Simulation summary

Crystal & System & Functional & Remark & Result \\
\hline
P segregant at the Ta-terminated Ir(111)/WC-type TaN(0001) coincidence interface & most compressed Ir site, solute density 1/1.02 nm⁻², coincidence cell 16:13, twist 13.9°, ε(TaN) = 2.7%, 2.7% & r2SCAN & not checked against measurements; an idealized interface, with no sites tried inside the TaN & segregation energy from a substitutional site in bulk Ir (negative if bound) -0.40 eV \\
Ti solute atom in the Σ7 (321)/[-111] symmetric tilt GB in face-centred cubic Ir & Γ = 1/0.83 atoms/nm² & PBEsol & the same calculation in r2SCAN missed its lab check & segregation energy from a substitutional site in bulk Ir (negative if bound) (most stable site) -0.04 eV \\
Ru segregant at the Ti-terminated Ir(111)/TiN(111) coincidence interface & 1 solute per 1.02 nm², 16:13 surface unit cell match, twist angle 13.9°, TiN strain 0.8% and 0.8% & r2SCAN & not checked against measurements; an idealized interface, with no sites tried inside the TiN & segregation energy from a substitutional site in bulk Ir (negative if bound) (most stable site) 0.04 eV \\
O at the coincidence interface of Ir(111) with O-terminated α-quartz SiO2(0001) & solute occupying the most open Ir site, one per 0.83 nm², surface cells matched 13:4, rotated by 13.9°, SiO2 strained -0.4% and -0.4% & r2SCAN & not checked against measurements; an idealized interface, with no sites tried inside the SiO2; the partner has distorted; the solute relaxes over 1 Å off that site & segregation energy from a substitutional site in bulk Ir (negative if bound) -2.27 eV \\
F at the Ir(111)/bilayer graphene coincidence interface & 1 solute per 0.83 nm², 13:16 surface-cell coincidence, twist 13.9°, graphene strain -0.5% and -0.5% & RPBE+D4 & not checked against measurements; an idealized interface, with no sites tried inside the graphene & segregation energy from a substitutional site in bulk Ir (negative if bound) (most stable site) -3.98 eV \\
Cu segregant at the coincidence interface between Ir(111) and β-Si3N4(0001) & 1 solute per 1.60 nm², 25:3 surface unit cell match, twist angle 30°, Si3N4 strain 3.2% and 3.2% & r2SCAN & not checked against measurements; an idealized interface, with no sites tried inside the Si3N4 & segregation energy from a substitutional site in bulk Ir (negative if bound) (most stable site) -0.79 eV \\